1. Ga4AlAs5 (I-4): DFT-PBEsol direction-averaged hole mass mh (harmonic mean) 0.102 mₑ
2. rhombohedral bismuth ferrite: SevenNet-l3i5 (machine-learned potential) (remark: without LO-TO splitting) highest optical phonon frequency at Γ 597 cm^-1 [experiment: highest zone-centre phonon = 525 cm⁻¹ (rhombohedral R3c, bulk sample, E mode, Raman spectroscopy)]
3. Cs4Ni6AuPb2 (R-3m): DFT-PBE atomic volume 28.0 Å³/atom
4. trigonal Ba3N2O12Si6 (P-3, No. 147), -2% uniaxial strain parallel to [1-100]: DFT-PBEsol strain energy 2.336 meV per atom, σ_uniaxial (tensile > 0) -2.555 GPa